First-principles data

a mean-field microkinetic model on RPBE//rev-vdW-DF2 (worse than guessing on published processes) gives RhAl film growth from Rh(CH2CHCH2)(CO)2–AlH3(N(CH3)3) thermal ALD cycles on RhAl(110) terminated by both aluminum and rhodium (doses: 10 Pa for 2 s then 100 Pa for 10 s, with 5 s purges) (remark: this model missed its lab check; the model has no sink for the precursor's carbon, so any that stays limits growth; the cycles deposit an excess of the co-reactant's metal, with solid C favoured; the co-reactant alone keeps depositing its own metal) a net Al atom uptake per ALD cycle at 200 °C of 19000 atoms/nm² and a net Rh atom uptake per ALD cycle at 200 °C of 0.089 atoms/nm².
r2SCAN+rVV10//rev-vdW-DF2 gives an adlayer of N(CH3)2 on the Si termination of NiSi2(111) (surface cell area 1.15 nm²) (remark: not checked against measurements) a mean formation energy per adsorbate at 0.9 per nm², referenced to CH4(g), NH3(g) and H2(g) of 1.00 eV, a mean formation energy per adsorbate at 1.7 per nm², referenced to CH4(g), NH3(g) and H2(g) of 1.00 eV, a mean formation energy per adsorbate at 2.6 per nm², referenced to CH4(g), NH3(g) and H2(g) of 1.02 eV, a mean formation energy per adsorbate at 3.5 per nm², referenced to CH4(g), NH3(g) and H2(g) of 1.07 eV, a mean formation energy per adsorbate at 4.3 per nm², referenced to CH4(g), NH3(g) and H2(g) of 1.20 eV and a mean formation energy per adsorbate at 5.2 per nm², referenced to CH4(g), NH3(g) and H2(g) of 1.41 eV.
r2SCAN predicts that Co on Al's site in Ti2AlC (space group P63/mmc) (remark: not checked against measurements) has a solution energy of Co relative to bulk Co and bulk Al of 1.88 eV.
LAK on r2SCAN geometries predicts that an O atom (neighbours Ga at 1.82 Å (which has 3 O), Zn at 1.95 Å (4 O), In at 2.07 Å (4 O); 2.79 Å from the defect) at an O vacancy (charge +1; the missing O was bonded to 2 In and 1 Ga; nearest metals Ga at 1.7 Å, In at 2.3 Å, In at 2.3 Å, Ga at 3.3 Å and Zn at 3.3 Å) in amorphous InGaZnO4 with a low mass density of 4.75 g cm⁻³ (remark: a learned potential made the glass; this form is never the stable one in HSE06) has a Ns↑ − Ns↓ in the atom's PAW sphere of 0.008 electrons and a p-projected spin density integrated over the atomic PAW sphere of 0.044 electrons.
ωB97M-V/C-PCM//B3LYP-D4 gives the aqueous cleavage of the Si-O bond of Si(CH3)3-OCH2CH3 by water (3 further explicit waters, in pure water, direct path with no adduct) (remark: this method missed its lab check; the change with temperature is unreliable) a base-10 logarithm of the per-bond Eyring rate (s⁻¹) in neat water at 80 °C of -10.9 and a base-10 logarithm of the per-bond Eyring rate (s⁻¹) in neat water at 160 °C of -8.1.
PBEsol ΔSCF on r2SCAN+rVV10 geometries gives a surface Hf atom (bonded to 6 O, and to O of the adsorbate; 1.8 Å below the adsorbate-free surface's top heavy atom) beside intact adsorbed EtCOOH on (-111)-oriented monoclinic HfO2 after surface hydroxylation (2.3 × 10¹⁴ terminal and 2.3 × 10¹⁴ bridging OH groups/cm²) (adsorption density 0.76 nm⁻²) (remark: its lab check passed, but had no case like this; at best metastable, as a reacted form is lower; less sure for a transition metal in a compound) a Hf 4f7/2 relative binding energy (substrate line set to zero) of 0.19 eV.
RPBE//rev-vdW-DF2 predicts that CH3CH* decomposition to CH3* + CH* on an Ni-terminated δ-Ni2Si(100) slab with axes labelled so that b < a < c has an activation barrier relative to the adsorbed reactant of 1.32 eV.
r2SCAN+rVV10 gives the reaction O-H* + HfI4 → O-HfI3* + HI on a-TiO2 slab with 4.1 surface OH per nm² (1.46 nm² supercell) (remark: not checked against measurements; one patch of a glass that a learned potential made) a ΔEr for forming the adsorbed products from the non-interacting reactants of -1.79 eV, an overall energy change of reaction from isolated reactants to isolated products of -1.26 eV and an energy required to desorb the gaseous product of 0.52 eV.
r2SCAN+rVV10 gives polar orthorhombic (Pca21) HfO2 with Y on 6.25% of the cation sites and compensating vacancies on 1.56% of the O sites ((001) film at -3% biaxial strain, one quasi-random Hf30Y2O63 cell, single domain, axis 1 the long one and 3 along the polarization as counted from fluorite) (remark: functionals disagree widely) a clamped-ion piezoelectric stress constant e33 of 0.64 C/m² and an internal-relaxation part of the piezoelectric stress coefficient e33 of -1.22 C/m².
rev-vdW-DF2 predicts that the reaction cyclo[CCHCHCH(O)CHCH]* + O* → cyclo[CCCHCH(O)CHCH]* + OH* on Mo(110) has a carbon-hydrogen distance in the activated complex (bond being broken) of 1.58 angstrom, a H-O separation at the saddle point for the nascent bond of 1.21 angstrom, a magnitude of the imaginary vibrational wavenumber at the saddle point, slab kept rigid of 1474 1/cm, a transition-state net Bader charge of the adsorbate of -2.80 e and a ZPVE correction to the forward barrier height of -0.12 eV.
r2SCAN+rVV10 gives ZnO:Mg (50 cat%), layered hexagonal structure with the layers fixed flat (epitaxially strained to the (0001) plane of the wurtzite phase at -1% biaxial strain, single Zn24Mg24O48 SQS) a cell volume per cation of 20.81 Å3, a lattice parameter ratio c/a of 1.446 and a σin-plane, mean (+ tensile, − compressive) of -27.6 GPa.
LAK predicts that B interstitial in a Ti3AlC(001)/monoclinic HfO2(001)/Ti3AlC(001) stack (at an areal concentration of 7.5 × 10¹³ cm⁻² in the electrode's outer atomic plane at interface 1) (remark: one site in one model; not checked against measurements) has a formation energy at the electrode's Fermi level (against α-rhombohedral B) of -0.83 eV.
ωB97X-D3(BJ) predicts that gaseous InH(OH2)⁺ (doublet, cation of: aquahydridoindium) has an In partial atomic charge (Hirshfeld) of 0.76 e, a Hirshfeld charge of the monatomic H ligand on the In center of -0.02 e, a Hirshfeld charge on the aqua ligand of 0.26 e, an In Hirshfeld spin population of 0.69, a Hirshfeld spin on the terminal H bound directly to the central In of 0.28 and a Hirshfeld spin population on the aqua ligand of 0.03.
r2SCAN gives the CTB on (111) in GaSb (space group #216) (rotation twin, with 10×10²⁰ mobile holes per cubic centimetre) (remark: not checked against measurements) a fault energy per unit area of 22.4 mJ/m².
PBE0-D3(BJ)//ωB97X-D3(BJ) gives gaseous Ta(NEt2)2⁻ (triplet, anion of: bis(diethylamido)tantalum) (remark: the singlet is spin-contaminated, so the true gap is probably about twice this; a ground state's spin is unsure) a triplet-to-singlet electronic energy change of 0.21 eV.
ωB97M-V/SMD//B3LYP-D4 predicts that aqueous-phase scission of the silicon–oxygen bond in SiF3-OSiH3 (a molecular model for SiO2) by NH3 (3 additional explicit water molecules, 1 M etchant, associative pathway, not the lowest path found) (remark: this method missed its lab check; rough, as a constrained structure stands in for a saddle) has a Δ‡G at 25 °C (greatest increase from the reactants or any preceding local minimum) of 78.7 kJ mol⁻¹.
PBE0-D3(BJ)/SMD//B3LYP-D4 with no outer waters predicts that the stepwise complex formation reaction [Zn(H2O)6]²⁺ + Cl⁻ ⇌ [ZnCl(H2O)5]⁺ + H2O in aqueous medium (remark: the same calculation in ωB97M-V/SMD missed its lab check; the method's mean absolute error on like measurements is 8.8 log units) has a log10 of the complex formation constant at 25 °C of 8.6.
r2SCAN+rVV10 gives tetragonal (P42/nmc) ZrO2 with Mg on 3.12% of the cation sites and compensating vacancies on 1.56% of the O sites (clamped to the polar phase's (111) plane at +1% biaxial strain, in its own lowest orientation, one quasi-random Zr31MgO63 cell) (remark: not checked against measurements) a shortest pseudocubic lattice parameter of 5.098 angstrom, a second-longest pseudocubic lattice parameter of 5.099 angstrom and a longest pseudocubic lattice parameter of 5.212 angstrom.
harmonic transition-state theory on RPBE//rev-vdW-DF2 predicts that the elementary step RuCl2(CO)* + * → RuCl(CO)* + Cl* on Ru(0001) (remark: the saddle is mainly another motion than the bond's breaking) has a log10 of the forward rate constant in s⁻¹ at 200 °C of 11.9, a log10 of the forward rate constant in s⁻¹ at 300 °C of 12.0, a log10 of the forward rate constant in s⁻¹ at 400 °C of 12.1 and a log10 kb (s⁻¹ per site, unit coverages) at 300 °C of 4.3.
ωB97M-V/SMD//B3LYP-D4 predicts that the first transition state in the aqueous cleavage of the Si-Si bond of Si(SiH3)(OH)F-SiH3 (a cluster model of silicon) by F⁻ (3 further explicit waters, etchant at 1 mol/L, associative path; at this point: Si-F forms) has a Wiberg bond order (WBO) of the silicon–silicon bond to the leaving group of 0.92, a net atomic charge of the silicon centre from intrinsic atomic orbitals of 1.15 e, an intrinsic atomic orbital (IAO) charge of the departing silicon of 0.32 e and a Wiberg bond index of the forming Si–F bond of 0.20.
rev-vdW-DF2 gives a single Pt-for-Ni substitution 4.2 Å under the mixed Al–Ni termination of NiAl(110) (remark: this method missed its lab check on pure metals) an E_f(Pt_Ni) vs. solid Pt and FM bulk Ni of -0.45 eV.
transition-state theory with Eckart tunneling on PW6B95-D3(BJ)//ωB97X-D3(BJ) gives the gas-phase oxygen transfer MoO2Br2 + CO → MoOBr2 + CO2 (remark: the same calculation in ωB97M-V missed its lab check on rates; needs a change of spin, so may be far slower) a singlet-channel log₁₀[k∞(100 °C)/(cm³ molecule⁻¹ s⁻¹)] of -29.9, a singlet-channel log₁₀[k∞(200 °C)/(cm³ molecule⁻¹ s⁻¹)] of -26.5, a singlet-channel log₁₀[k∞(300 °C)/(cm³ molecule⁻¹ s⁻¹)] of -24.2 and a singlet-channel log₁₀[k∞(400 °C)/(cm³ molecule⁻¹ s⁻¹)] of -22.6.
PBE0-D3(BJ)//ωB97X-D3(BJ) predicts that the gas-phase oxidative addition of NH3 to Rh(CH2CHCH2)(CO)2 to form RhH(CH2CHCH2)(NH2)(CO)2 (remark: the same calculation in ωB97M-V missed its lab check on activation energies) has a 298 K activation enthalpy for the singlet channel measured from the separated-reactant asymptote of 167.8 kJ mol⁻¹.
LDA predicts that Pca21-phase HfO2 in which Zr fills adjacent cation planes normal to b in turn, on 25% of the cation sites (zero external stress, Hf24Zr8O64 periodic cell, one domain, index 1 for the long axis and 3 for the polar axis, pointing along P relative to fluorite) (remark: not checked against measurements) has an elastic tensor component C44 of 94 GPa, an elastic tensor component C55 of 101 GPa and an elastic tensor component C66 of 142 GPa.
RPBE ΔSCF on r2SCAN+rVV10 geometries gives a Cl atom (in AlCl; bonded to Al) of reacted AlCl3 (split into AlCl (on W) and 2 × Cl (on W)) on bare W(110) slab (adsorption density 0.88 nm⁻²) (remark: its lab check passed, but had no case like this; other products may be lower; a charge-transfer final state, so the main line may lie higher) a Cl 2p3/2 core-level binding energy relative to EF (calibrated against one experimental peak) of 198.77 eV.
r2SCAN gives a Ga atom (bonded to 5 O at 1.85 to 2.13 Å) in amorphous In-Ga-Zn oxide (In:Ga:Zn = 4:1:1) (defect-free, quenched sample 4) (remark: such values missed their lab check; a learned potential made the glass; the sign means little, as η is near 1) a quadrupole interaction constant C_Q of the ⁷¹Ga nucleus of 13.6 MHz and an electric field gradient asymmetry parameter of 0.98.
LAK + Boltzmann transport with a constant mean free path gives C54-TiSi2 (crystal structure from r²SCAN, cell edges a, b, c in order of increasing length) (remark: the same calculation in r2SCAN missed its lab check; the mean Hall coefficient's sign depends on the scattering that is assumed) a low-field ordinary Hall constant at 295 K for a field applied along the a direction (positive if hole-like) of 1.97 ×10⁻¹⁰ m³/C, an ordinary RH at 295 K (H ∥ b, low-field limit, negative if electron-like) of 1.60 ×10⁻¹⁰ m³/C, a low-field ordinary Hall coefficient RH at 295 K for B ∥ c of 2.17 ×10⁻¹⁰ m³/C and an ordinary Hall coefficient R0 in the weak-field limit at 295 K, averaged over directions (negative for electron-like carriers) of 1.92 ×10⁻¹⁰ m³/C.
r2SCAN+rVV10 on rescaled rev-vdW-DF2 geometries gives Mg in place of one Si atom in the top plane of the Si-terminated MnP-type RhSi(011) surface (lattice constants ordered b < a < c) (remark: the same calculation in rev-vdW-DF2 missed its lab check on pure metals) a substitution energy of Mg for Si relative to bulk Mg and bulk Si of 0.40 eV and an energy of segregation from the corresponding site 4.2 Å deep to this site (negative if favorable) of -1.23 eV.
r2SCAN+rVV10 predicts that the etch step (*O)2SiF2 + HCl(g) → (*O)SiClF2 + *OH (HCl breaking the Si-O back bond; once the site has reacted with 1 HF) on amorphous SiO2 surface bearing 4.1 OH per square nanometre (1.45 nm² cell, Si site starting with 1.57 and 1.58 Å bonds to F and 1.59 and 1.61 Å bonds to O) (remark: one patch of a glass that a learned potential made; one site of one small amorphous model; the surface is metastable, as it has a lower form) has an interatomic Si-Cl distance in the activated complex (bond made by the reaction) of 2.57 angstrom, an interatomic O-H distance in the activated complex (bond made by the reaction) of 1.11 angstrom, a Cl-H separation at the saddle point (bond broken in the reaction) of 1.69 angstrom, a Si-O separation at the saddle point (bond broken in the reaction) of 1.74 angstrom and a lower bound for the TS imaginary mode (magnitude) of 318 1/cm.
HSE06 (partly with r2SCAN force constants) + T-matrix and Boltzmann transport gives substitutional Si on the N site (Si_N) in GaN (direction-averaged, defect charge -1, carrier-phonon scattering not included) (remark: the same calculation in r2SCAN missed its lab check on dopants that give free carriers; the defect's scattering is probably a little low; the change in the bonds probably reaches beyond the atoms calculated) a lattice contribution to the thermal conductivity at room temperature with 1 × 10¹⁷ defects per cm³ of 238 W m-1 K-1, a phonon thermal conductivity at room temperature and a defect density of 1 × 10¹⁸ cm⁻³ of 235 W m-1 K-1, a κph (T = 300 K, n_def = 1 × 10¹⁹ cm⁻³) of 211 W m-1 K-1, a κ_latt(300 K) at a defect concentration of 1×10²⁰ cm⁻³ of 129 W m-1 K-1 and a phonon thermal conductivity at room temperature and a defect density of 1 × 10²¹ cm⁻³ of 51.4 W m-1 K-1.
ωB97X-D3(BJ) predicts that gaseous SnF4(C2H4) (name: (ethylene)tetrafluorotin) has a zero-point energy of 1.691 eV.
r2SCAN-D4//ωB97X-D3(BJ) predicts that the gas-phase dissociative ionization e⁻ + CFClBrI → CFClBr⁺ + I + 2 e⁻ has a minimum energy thermochemically required for the reaction at 0 K of 9.82 eV.